At the MS0 level, Hf3TiSe8 (P1) (remark: doubtful: it includes the strain energy of another functional's geometry) shows a mixing energy relative to HfSe<sub>2</sub> and TiSe<sub>2</sub> in the Pca21 structure of 6.734 meV atom⁻¹.
At the HSE06 level, the (100) surface of Mo3Al8 (C2/m) (9.0 Å film) shows a work function Φ of 4.04 eV.